DFT results

| Crystal | Symmetry | System | Functional | Remark | Result |
|---|---|---|---|---|---|
| Nd2GeS | P4/mmm | - | r²SCAN+rVV10 | - | ρ_calc 6.33 g cm⁻³; N(EF) 0.18 per eV per atom |
| NaCdAuO2 | I4mm | - | r²SCAN+rVV10 | - | computed bandgap energy 0.25 eV |
| MgMn2Fe3O8 | Cm | - | r²SCAN+U | - | maximum local moment m_max 4.13 μ_B; magnetisation μ0M 1.07 T; magnetic energy difference ΔE = E_other − EFM (lowest-energy other order) -139 meV per magnetic atom |
| ScFeCo5P4 | Amm2 | - | DFT-r2SCAN | - | ρ_calc 6.95 g cm⁻³; atomization energy per atom 4.86 eV per atom; N(EF) 0.33 per eV per atom |
| Ti2NiP2 | P63/mmc | - | DFT-r2SCAN | - | ρ_calc 5.17 g cm⁻³; signed distance to the hull of all other phases (positive above) 52 meV atom⁻¹; atomization energy per atom 5.31 eV per atom; N(EF) 0.31 per eV per atom |
| Sr2Bi2O3S2 | C2 | - | DD-r²SCANH with spin-orbit coupling | - | DD-r2SCANH minimum direct gap minus fundamental gap 0.10 eV |
| Tl2CdGeSe4 | I-42m | - | r²SCAN+rVV10 | - | V/N 26.9 A^3/atom |
| BaPoO3 | R3c | - | DFT-HSE06 | - | computed bandgap energy 3.36 eV |
| Ca3Mn2N2F4 | Immm | - | DFT-HSE06 | - | ΔEf -2.50 eV per atom |
| Ti2RePd | P4/mmm | - | DFT-PBE | - | V/N 15.5 A^3/atom |
| RbNaSiO3 | C2/m | - | DFT-r2SCAN | - | net magnetic moment μ 0.00 μB/atom |
| Sr2CuO2I2 | I4/mmm | - | r²SCAN+rVV10 | - | ΔEf -2.01 eV per atom |
| PdTl2Pb5 | I4/m | - | DFT-r2SCAN | - | net magnetic moment μ 0.00 μB/atom |
| Cs2KCuF6 | Fm-3m | - | DFT-PBE | - | net magnetic moment μ 0.00 μB/atom |
| TaBO4 | I41/a | - | r²SCANh | - | ΔEf -2.74 eV per atom |
| KNaV2O6 | C2 | - | r²SCAN+U | - | computed Eg (direct) 3.64 eV |
| CaOs4B4 | P42/n | - | DFT-PBE | - | bulk elastic modulus 242 GPa |
| CaZnAl | P63/mmc | - | DFT-r2SCAN | - | net magnetic moment μ 0.00 μB/atom |
| EuZnAlO4 | R3m | - | the free ion's multiplets | - | μ_eff (free f ion, 300 K) 3.1 μ_B |
| Ni4AlSi | Pmc21 | - | DFT-r2SCAN | - | ρ_calc 7.36 g cm⁻³; signed distance to the hull of all other phases (positive above) -5 meV atom⁻¹; atomization energy per atom 5.01 eV per atom; N(EF) 0.34 per eV per atom |
| LiLa5S8 | I-4 | - | DFT-r2SCAN | - | net magnetic moment μ 0.00 μB/atom |
| Li8N2Te | I41md | - | DFT-r2SCAN | - | ρ_calc 2.68 g cm⁻³; atomization energy per atom 2.90 eV per atom |
| SrMgSe2 | R-3m | - | DFT-r2SCAN | - | ρ_calc 4.41 g cm⁻³; signed distance to the hull of all other phases (positive above) 64 meV atom⁻¹; atomization energy per atom 4.00 eV per atom |
| CeTiO4 | I41/amd | - | DFT-PBE | - | net magnetic moment μ 0.00 μB/atom |
| K3Mn4F12 | P4/mmm | - | r²SCAN+U | - | maximum local moment m_max 4.04 μ_B; magnetisation μ0M 0.80 T; Fermi-level spin polarization magnitude 100 %; magnetic energy difference ΔE = E_other − EFM (lowest-energy other order) 11 meV per magnetic atom |
| NaCuV2O6 | R3 | - | DFT-r2SCAN | - | net magnetic moment μ 0.00 μB/atom |
| Li2BeSi | P63/mmc | - | DFT-PBE | - | V/N 13.8 A^3/atom |
| Cr2VO5 | Cc | - | r²SCAN+U | - | ΔEf -2.38 eV per atom |
| BaNiF4 | C2/c | - | r²SCAN+U | - | ρ_calc 5.22 g cm⁻³; signed distance to the hull of all other phases (positive above) 86 meV atom⁻¹ |
| Au6SeS3 | P1 | compare: mixture | PBE against the same mixture | - | E(compound) − E(competing-phase mixture) in DFT-PBE 27 meV atom⁻¹ |
| Na2(N3)F | C2/m | - | an optimally tuned hybrid (PBE-based) | - | computed energy difference ΔEg between the smallest direct and fundamental band gaps using the optimally tuned (OT) hybrid 0.24 eV; SR exact-exchange weight from optimal tuning 43.3 %; second central moment of the Wannier function used in the tuning procedure 2.47 Å² |
| Mn3Ni12Rh8B6 | Fm-3m | - | DFT-r2SCAN | the magnetic order is undecided | net magnetic moment μ 0.57 μB/atom |